DFT results

Formula & Symmetry & Case & Method & Work function [eV] \\
\hline
Fe-Co-Al compound Fe3CoAl4 & P4/mmm & (0 0 1) surface, outermost layer Al, subsurface Fe, Al and Co & r2SCAN & 4.33 \\
Pt3Se4 (platinum selenide) & R-3m & (0001) surface, outermost layer Se, subsurface Pt & r2SCAN+rVV10 & 5.19 \\